{"compound": "orthorhombic Sc-Cu-Zn compound ScCuZn(001) slab", "space_group": "Amm2", "method": "DFT-r2SCAN", "surface energy [J m⁻²]": 1.4}
{"compound": "Ti5Ga3Al", "space_group": "P63/mcm", "system": "(11-22) surface", "method": "DFT-r2SCAN", "remark": "perhaps lowered by a distortion", "surface energy [J m⁻²]": 1.7}